DFT results

When the band of the O-H stretch of OH bonded to Si (one mode per cell) at the reacting site after the step O-H* + Hf(OMe)4 → O-Hf(OMe)3* + MeOH on Q³ α-cristobalite SiO₂(101) surface (4.9 SiOH nm⁻²) (cell area 1.6 nm²) is calculated with r²SCAN+rVV10 (remark: such values missed their lab check in r2SCAN+rVV10; the product may have lower forms), the harmonic frequency is 3807 cm-1, the anharmonic wavenumber ν̃_anh (Morse approximation) is 3621 cm-1 and the harmonic frequency ω of the deuterated analog (D for H) is 2772 cm-1.
When the band of the symmetric C-H stretch of CH3 bonded to N (3 modes per cell) at the reacting site after the step O-H* + Hf(NEtMe)4 → O-Hf(NEtMe)3* + HNEtMe on (OH + H)/Si(100)-(2×1) with one pair on every dimer and all pairs oriented alike along the row (cell area 1.2 nm²) is calculated with rev-vdW-DF2 (remark: the product may have lower forms), the intensity-weighted harmonic frequency ΣI_iω_i/ΣI_i is 2861 cm-1.